formula  case  functional  remark  result
CH₂C(O)CHCCH/IrAl(110) with mixed Al/Ir termination  -  rev-vdW-DF2  -  net Bader charge on the adsorbate -1.61 e; work function change on adsorption (one adsorbate per 1.02 nm²) -0.56 eV; highest harmonic wavenumber of the adsorbate 3094 cm-1
ring fragment cyclo[C(C(C)(CH₃))CHCHC(C)CHCH] adsorbed on the Ru(101̄1) facet  -  rev-vdW-DF2  -  net Bader charge on the adsorbate -1.43 e; work function change on adsorption (one adsorbate per 1.59 nm²) -0.62 eV; highest harmonic wavenumber of the adsorbate 3064 cm-1
SiMe4 adsorbed on fluorinated monoclinic ZrO2(-111), with 18.0 F per nm²  intact molecule, surface coverage 0.75 nm^-2  r2SCAN+rVV10  the surface is metastable, as it has a lower form  net Bader charge on the adsorbate 0.05 e; vacuum level shift on adsorption -0.25 eV
SiCl₃ adsorbate on PtSi(011) with Si termination, indexed with axes b < a < c  -  rev-vdW-DF2  -  net Bader charge on the adsorbate -0.19 e; work function change on adsorption (one adsorbate per 1.58 nm²) 0.16 eV; highest harmonic wavenumber of the adsorbate 544 cm-1
NiCp adsorbed on Al/Ni-terminated NiAl(110) precovered with 3.2 I per nm²  slab area 0.94 × 10⁻¹⁴ cm² per cell  rev-vdW-DF2  -  net Bader charge on the adsorbate -0.57 e; work function change on adsorption -0.10 eV; highest harmonic wavenumber of the adsorbate 3150 cm-1
cyclo[C(O)CCHCHCCHCHCH₂] surface species on rhodium (211)  -  rev-vdW-DF2  -  net Bader charge on the adsorbate -0.85 e; work function change on adsorption (one adsorbate per 1.07 nm²) -0.64 eV; highest harmonic wavenumber of the adsorbate 3037 cm-1
cyclo[CCH₂CH₂CCHCH₂CH₂CH] surface species on iridium (211)  -  rev-vdW-DF2  -  net Bader charge on the adsorbate -0.33 e; work function change on adsorption (one adsorbate per 1.09 nm²) -0.95 eV; highest harmonic wavenumber of the adsorbate 3001 cm-1
AlMe2Cl adsorbed on Si(100)-(2×1), with one NH2 and one H on each dimer, and every NH2 on the same side of the row  intact molecule, surface coverage 0.85 nm^-2  r2SCAN+rVV10  -  net Bader charge on the adsorbate 0.00 e; vacuum level shift on adsorption 0.66 eV